HSE06 hybrid DFT predicts that Al on Zn's site next to Cl on O's site in wurtzite ZnO (P63mc) has a net spin moment at charge +2 of 0 Bohr magnetons.